Computed values

Al3AuNiPtZr3 (P-6, #174); DFT-r2SCAN; electrons per atom (filled shells, Zr 4d): 3.0; band centre from the Fermi level (filled shells, Zr 4d): -2.33 eV; electrons per atom (filled shells, Ni 3d): 8.8; band centre from the Fermi level (filled shells, Ni 3d): -2.42 eV; electrons per atom (filled shells, Pt 5d): 8.8; band centre from the Fermi level (filled shells, Pt 5d): -4.25 eV
HfZr2Se6 (P-31m); r2SCAN+rVV10; electrons per atom (filled shells, Hf 5d): 2.7; electrons per atom (filled shells, Zr 4d): 2.7; electrons per atom (filled shells, Se 4p): 4.5; band centre from the valence band top (filled shells, Se 4p): -2.56 eV
BiCs4Na2Sb (P-6m2, #187); r2SCAN+rVV10; electrons per atom (filled shells, Sb 5s): 1.8; band centre from the valence band top (filled shells, Sb 5s): -7.21 eV; electrons per atom (filled shells, Sb 5p): 4.7; band centre from the valence band top (filled shells, Sb 5p): -0.42 eV
C10H6Cd2Cl4CuN4O4 (C2/c); r2SCAN+rVV10; electrons per atom (filled shells, Cu 3d): 9.2; band centre from the valence band top (filled shells, Cu 3d): -2.43 eV; electrons per atom (filled shells, Cd 4d): 10; band centre from the valence band top (filled shells, Cd 4d): -7.14 eV; electrons per atom (filled shells, C 2p): 2.2; band centre from the valence band top (filled shells, C 2p): -5.98 eV
Na3PaSn2Te6 (C2/m, #12); r2SCAN+rVV10; electrons per atom (filled shells, Te 5s): 1.7; band centre from the valence band top (filled shells, Te 5s): -10.69 eV; electrons per atom (filled shells, Te 5p): 4.5; band centre from the valence band top (filled shells, Te 5p): -2.13 eV
half-Heusler NiSbSc (F-43m, #216); DFT-r2SCAN; electrons per atom (filled shells, Sb 5p): 3.9; band centre from the valence band top (filled shells, Sb 5p): -3.61 eV
VO(SO4)·6H2O (P-1, #2); r2SCAN+U+rVV10; electrons per atom (filled shells, V 3d): 3.0; band centre from the valence band top (filled shells, V 3d): -2.91 eV; electrons per atom (filled shells, H 1s): 0.4; band centre from the valence band top (filled shells, H 1s): -8.16 eV; electrons per atom (filled shells, S 3p): 1.2; band centre from the valence band top (filled shells, S 3p): -6.86 eV
Al3Ca3Ga8 (Immm, #71); DFT-r2SCAN; electrons per atom (filled shells, Ga 4s): 1.1; band centre from the Fermi level (filled shells, Ga 4s): -6.66 eV; electrons per atom (filled shells, Ga 4p): 2.4; band centre from the Fermi level (filled shells, Ga 4p): -3.48 eV; electrons per atom (filled shells, Al 3p): 2.2; band centre from the Fermi level (filled shells, Al 3p): -3.86 eV